Computed values

Formula, Space group, Theory, Remark, Result
Ba4InTaO8, Cmmm, r²SCAN, -, maximum phonon frequency 790 cm-1; mean phonon frequency 258 cm-1; Debye temperature Θ_D based on the mean phonon frequency ⟨ω⟩ 495 K; largest phonon band gap 74 cm-1; vibrational zero-point energy 48.0 meV/atom; c_v at 298 K 0.306 J g⁻¹ K⁻¹
AgSiP, R3m, r²SCAN, -, maximum phonon frequency 531 cm-1; maximum longitudinal phonon frequency at the Gamma point 531 cm-1; mean phonon frequency 249 cm-1; Debye temperature Θ_D based on the mean phonon frequency ⟨ω⟩ 477 K; largest phonon band gap 144 cm-1; vibrational zero-point energy 46.3 meV/atom
Bi2GeSe4, R3m, r²SCAN+rVV10, -, maximum phonon frequency 203 cm-1; mean phonon frequency 108 cm-1; Debye temperature Θ_D based on the mean phonon frequency ⟨ω⟩ 207 K; largest phonon band gap 0 cm-1; vibrational zero-point energy 20.0 meV/atom; c_v at 298 K 0.211 J g⁻¹ K⁻¹
LaYO2CN2, P3m1, r²SCAN, -, maximum phonon frequency 2206 cm-1; maximum longitudinal phonon frequency at the Gamma point 2206 cm-1; mean phonon frequency 435 cm-1; Debye temperature Θ_D based on the mean phonon frequency ⟨ω⟩ 835 K; largest phonon band gap 714 cm-1; vibrational zero-point energy 80.9 meV/atom
Ba5Sb3, P6_3/mcm, r²SCAN+rVV10, "may be too low, without LO-TO splitting", maximum phonon frequency 135 cm-1
Ba3Li2NaH9, P-3m1, r²SCAN, -, maximum phonon frequency 1179 cm-1; mean phonon frequency 533 cm-1; Debye temperature Θ_D based on the mean phonon frequency ⟨ω⟩ 1022 K; largest phonon band gap 76 cm-1; vibrational zero-point energy 99.1 meV/atom; c_v at 298 K 0.489 J g⁻¹ K⁻¹
Au2BaGeSe4, I222, r²SCAN+rVV10, -, maximum phonon frequency 280 cm-1; maximum longitudinal phonon frequency at the Gamma point 280 cm-1; mean phonon frequency 125 cm-1; Debye temperature Θ_D based on the mean phonon frequency ⟨ω⟩ 240 K; largest phonon band gap 33 cm-1; vibrational zero-point energy 23.2 meV/atom
MnIn2SnO6, R3, r²SCAN+U, -, maximum phonon frequency 640 cm-1; maximum longitudinal phonon frequency at the Gamma point 632 cm-1; mean phonon frequency 332 cm-1; Debye temperature Θ_D based on the mean phonon frequency ⟨ω⟩ 637 K; largest phonon band gap 22 cm-1; vibrational zero-point energy 61.7 meV/atom
AgYSe2, P2_12_12_1, r²SCAN, -, maximum phonon frequency 229 cm-1; maximum longitudinal phonon frequency at the Gamma point 229 cm-1; mean phonon frequency 118 cm-1; Debye temperature Θ_D based on the mean phonon frequency ⟨ω⟩ 227 K; largest phonon band gap 0 cm-1; vibrational zero-point energy 22.0 meV/atom
buetschliite-type K2MnSe2O6, -, r²SCAN+U, -, maximum phonon frequency 822 cm-1; maximum longitudinal phonon frequency at the Gamma point 819 cm-1; mean phonon frequency 301 cm-1; Debye temperature Θ_D based on the mean phonon frequency ⟨ω⟩ 578 K; largest phonon band gap 217 cm-1; vibrational zero-point energy 56.1 meV/atom
GaInMnS4, R3m, r²SCAN+rVV10, "may be too low, without LO-TO splitting", maximum phonon frequency 384 cm-1
SnZr2Ca3N6, C2/m, r²SCAN, -, maximum phonon frequency 631 cm-1; maximum longitudinal phonon frequency at the Gamma point 616 cm-1; mean phonon frequency 326 cm-1; Debye temperature Θ_D based on the mean phonon frequency ⟨ω⟩ 625 K; largest phonon band gap 0 cm-1; vibrational zero-point energy 60.6 meV/atom
SrGaIrO6, P312, r²SCAN, "has imaginary modes; may be too low, without LO-TO splitting", maximum phonon frequency 742 cm-1
Zn2BaSb2, Pnma, r²SCAN+rVV10, "may be too low, without LO-TO splitting", maximum phonon frequency 201 cm-1
AuPS4, P-1, r²SCAN+rVV10, -, maximum phonon frequency 619 cm-1; maximum longitudinal phonon frequency at the Gamma point 619 cm-1; mean phonon frequency 257 cm-1; Debye temperature Θ_D based on the mean phonon frequency ⟨ω⟩ 493 K; largest phonon band gap 115 cm-1; vibrational zero-point energy 47.8 meV/atom
neodymium monotelluride, Fm-3m, r²SCAN+rVV10, -, maximum phonon frequency 153 cm-1; mean phonon frequency 99 cm-1; Debye temperature Θ_D based on the mean phonon frequency ⟨ω⟩ 190 K; largest phonon band gap 31 cm-1; vibrational zero-point energy 18.4 meV/atom; c_v at 298 K 0.179 J g⁻¹ K⁻¹
barium monofluoride, Fddd, r²SCAN, "may be too low, without LO-TO splitting", maximum phonon frequency 252 cm-1
Ni5Ge3, C2/c, r²SCAN, -, maximum phonon frequency 321 cm-1; mean phonon frequency 180 cm-1; Debye temperature Θ_D based on the mean phonon frequency ⟨ω⟩ 345 K; largest phonon band gap 0 cm-1; vibrational zero-point energy 33.4 meV/atom; c_v at 298 K 0.364 J g⁻¹ K⁻¹
MgAg6F8, R-3, r²SCAN, -, maximum phonon frequency 472 cm-1; maximum longitudinal phonon frequency at the Gamma point 472 cm-1; mean phonon frequency 181 cm-1; Debye temperature Θ_D based on the mean phonon frequency ⟨ω⟩ 347 K; largest phonon band gap 73 cm-1; vibrational zero-point energy 33.6 meV/atom
Ca2Pb, Pnma, r²SCAN, -, maximum phonon frequency 213 cm-1; mean phonon frequency 118 cm-1; Debye temperature Θ_D based on the mean phonon frequency ⟨ω⟩ 226 K; largest phonon band gap 7 cm-1; vibrational zero-point energy 21.9 meV/atom; c_v at 298 K 0.252 J g⁻¹ K⁻¹
CdMg2S3, Fdd2, r²SCAN, -, maximum phonon frequency 407 cm-1; maximum longitudinal phonon frequency at the Gamma point 407 cm-1; mean phonon frequency 224 cm-1; Debye temperature Θ_D based on the mean phonon frequency ⟨ω⟩ 430 K; largest phonon band gap 24 cm-1; vibrational zero-point energy 41.6 meV/atom
ZnGeAsP, Cc, r²SCAN, -, maximum phonon frequency 385 cm-1; maximum longitudinal phonon frequency at the Gamma point 385 cm-1; mean phonon frequency 210 cm-1; Debye temperature Θ_D based on the mean phonon frequency ⟨ω⟩ 404 K; largest phonon band gap 46 cm-1; vibrational zero-point energy 39.1 meV/atom
MoO2-type technetium(IV) oxide, -, r²SCAN, -, maximum phonon frequency 838 cm-1; maximum longitudinal phonon frequency at the Gamma point 838 cm-1; mean phonon frequency 406 cm-1; Debye temperature Θ_D based on the mean phonon frequency ⟨ω⟩ 780 K; largest phonon band gap 48 cm-1; vibrational zero-point energy 75.6 meV/atom
CsC2N5, C2/c, r²SCAN, -, maximum phonon frequency 2301 cm-1; maximum longitudinal phonon frequency at the Gamma point 2301 cm-1; mean phonon frequency 624 cm-1; Debye temperature Θ_D based on the mean phonon frequency ⟨ω⟩ 1197 K; largest phonon band gap 867 cm-1; vibrational zero-point energy 116.1 meV/atom